Calculated properties

[HSE06 on r2SCAN geometries] amorphous multicomponent oxide with In, Ga and Zn cations in a mole ratio of 1:1:4, Ga atom (bonded to 4 O; 3.60 Å from the defect) at an O vacancy holding one H (charge +1; as H on metal; the missing O was bonded to 2 In and 2 Zn; nearest metals In at 1.9 Å, Zn at 2.0 Å, Zn at 2.2 Å, In at 3.0 Å and Ga at 3.0 Å) (remark: such values missed their lab check; a learned potential made the glass): NQCC C_Q for Ga-71 = -28.1 MHz
[harmonic transition-state theory on optB88-vdW//rev-vdW-DF2] the reaction Ir(C2H4)2(acac)* → Ir(C2H4)(acac)* + C2H4* on Ir(211) precovered with 1.6 acac per nm², 1.82 nm² cell, acac: acetylacetonate (remark: the same calculation in rev-vdW-DF2 missed its lab check on clean surfaces' barriers; the layer has a lower arrangement that the search missed; the barrier may be too high, as the path starts above the reactants' lowest state; the layer rearranges into a higher form than its reference, and a lower one may exist; the search may have missed a lower arrangement of the layer; DFT didn't follow the whole path; may be too fast, as any rise to the separated fragments isn't counted): log10 of the rate constant of the forward reaction in s⁻¹ at 200 °C = 6.3, log10 of the rate constant of the forward reaction in s⁻¹ at 300 °C = 7.4, log10 of the rate constant of the forward reaction in s⁻¹ at 400 °C = 8.1, decadic logarithm of the reactive sticking coefficient at 300 °C in the absence of blocking by the layer = 0.0
[r2SCAN+rVV10] a-GeSe, reaction Ge-Ge + NH3 → Ge-NH2 + H-Ge of one molecule with one Ge-Ge bond, product, at a typical 2.47 Å Ge–Ge bond, attacked Ge bonded to 2 Se and 2 Ge, leaving Ge to 2 Se and 2 Ge at 91°, 102° and 151° to the bond (remark: a learned potential made the glass): separation between the attacked Ge and the departing Ge = 3.49 Å, distance between the attacked Ge and the N of the molecule = 1.84 Å, N–H distance (N from the molecule, H the transferred atom) = 2.51 Å, interatomic distance between the departing Ge and the migrating H = 1.53 Å
[rev-vdW-DF2] (0001)-oriented α-Al₂O₃ with a hydroxylated surface (15.3 bridging OH sites/nm²), band of the umbrella of CH3 bonded to C (one mode per cell) at the reacting site after the step O-SiMe3* + ZnEt2 → O-ZnEt* + SiMe3Et (earlier: SiMe3(NMe2) binds at O-H and loses NMe2 as HNMe2), supercell cross-section 1.4 nm² (remark: not checked against measurements; the product may have lower forms): absolute IR intensity A per cell (E-field perpendicular to the surface) = 1.0 km/mol
[r2SCAN-D4//ωB97X-D3(BJ)] gaseous LaPhCl2, name: dichloro(phenyl)lanthanum (remark: not checked against measurements): IE_v = 8.55 eV, adiabatic ionisation energy to the rearranged cation = 7.33 eV, EA_v = 1.10 eV, adiabatic electron affinity (anion optimises to a rearranged structure) = 1.19 eV, vertical detachment energy of the rearranged anion = 1.39 eV
[r2SCAN+rVV10] free-standing Hf₀.₅Zr₀.₅O₂ slab (parent phase: antipolar orthorhombic Pbca, orientation: (211), cation layers: 5), bare slab biaxially strained by +1.5%, Hf and Zr on alternating cation planes, indices based on a 10.0 × 5.2 × 5.1 Å unit cell (remark: not checked against measurements; it may have no barrier to the lower form; only metastable): average bond length in cation layer 1 from the surface with the higher vacuum level = 2.123 Å, average bond length in cation layer 2 from the surface with the higher vacuum level = 2.150 Å, average bond length in cation layer 3 from the surface with the higher vacuum level = 2.151 Å, average bond length in cation layer 4 from the surface with the higher vacuum level = 2.150 Å, average bond length in cation layer 5 from the surface with the higher vacuum level = 2.123 Å
[binary-encounter-Bethe (BEB) theory on G0W0 levels//ωB97X-D3(BJ)] gaseous TaS2, name: tantalum disulfide (remark: not checked against measurements): total ionization cross section at an incident electron energy of 70 eV = 14.2 Å², total ionization cross section at an incident electron energy of 100 eV = 13.1 Å², total ionization cross section at an incident electron energy of 200 eV = 9.68 Å², total ionization cross section at an incident electron energy of 500 eV = 5.39 Å², total ionization cross section at an incident electron energy of 1000 eV = 3.20 Å²
[HSE06] ordered Ga₀.₈₇₅Al₀.₁₂₅As (#216), Ta_Al center, alloy with an ordered atomic arrangement: lowest stable charge state q = 0.00 e
[r2SCAN ΔSCF on r2SCAN+rVV10 geometries] clean silicon (111) surface with its 2×2 adatom–rest-atom reconstruction, C atom (bonded to H and 2 C) of intact adsorbed acetylacetone (enol), coverage 0.65 × 10¹⁴ cm⁻² (remark: the real surface's full reconstruction is left out; at best metastable, as a reacted form is lower): C 1s binding energy (referenced to the vacuum level of the adsorbate-free surface, calibrated to one measured line) = 288.92 eV
[r2SCAN ΔSCF on r2SCAN+rVV10 geometries] bare (110) surface of rutile TiO₂, surface Ti atom (bonded to 5 O, and to O of the adsorbate; 1.0 Å below the adsorbate-free surface's top heavy atom) beside the adsorbed product of the step H2O → OH* + H* (H2O dissociates at a bond to H), coverage 0.87 × 10¹⁴ cm⁻² (remark: the product may have lower forms; less sure for a transition metal in a compound): Ti 2p3/2 core-level shift excluding final-state screening, relative to the same line of the substrate = 0.04 eV
[ωB97M-V/C-PCM//B3LYP-D4] reaction of aqueous HF₂⁻ with SiH₂(NH₂)-H (H-rich nitride or polysilazane cluster) that breaks the Si-H bond, 3 extra explicit H2O, [etchant] = 1 M, associative alternative to the lowest pathway found (remark: this method missed its lab check): largest free energy barrier at 25 °C measured from the reactants or any preceding minimum = 68.3 kJ/mol
[r2SCAN+rVV10 on rescaled rev-vdW-DF2 geometries] Ag in place of one Si atom 2.7 Å below the Si-terminated hexagonal MoSi2(10-11) surface (remark: the same calculation in rev-vdW-DF2 missed its lab check on pure metals): substitution energy E_sub (Ag on the Si site, elemental solid reference states) = 2.47 eV, energy of the impurity at this site relative to the same kind of site 4.5 Å deep (negative means more stable here) = -0.24 eV
[HSE06] interstitial oxygen near the Si₂N₂O/Si(001) heterointerface, interface 2, 1.8 Å deep in Si, 2 bonded Si neighbours when charged 0, 2 when charged -2 (remark: one site in one model; this method missed its lab check): effective U for charge state -1 = -3.04 eV
[r2SCAN ΔSCF on r2SCAN+rVV10 geometries] bare C54-TiSi2(001), O atom (bonded to 2 Si and Ti of the surface) of reacted W(CO)6 (split into C6O5W (on Si and Ti) and O (on Si and Ti)), coverage 0.64 per nm² (remark: its lab check passed, but had no case like this; the thin slab distorts; the surface is metastable, as it has a lower form; other products may be lower): EB(O 1s) (EF = 0, calibrated to one experimental line) = 531.31 eV
[RPBE on r2SCAN geometries] rearranged form of amorphous InGaZnO4 with OH, then modified (added HCl: 5.2 per nm²), recoil ejection of H2O from the surface, kick along the outward normal to the group H2O as a whole, which has no covalent bonds to the surface and whose O lies 1.08 Å below the highest atom, 1.16 nm² cell at 0 K (remark: not checked against measurements; a learned potential made the glass): neutral H₂O removal energy at frozen geometry = 0.72 eV
[r2SCAN (VASP)] Au (gold) (#225), Pb on Au's site at the coherent twin boundary on (111): Bader charge on Pb at the site closest to the fault plane = 0.7 e, minimum Pb–Au separation for the site nearest the fault plane = 2.985 Å, off-center displacement of Pb at the site closest to the fault plane = 0.00 Å, Bader charge on Pb in the bulk-like region far from the fault = 0.7 e, minimum Pb–Au distance far from the fault plane = 2.979 Å, off-site shift Δr(Pb) at a site remote from the fault = 0.00 Å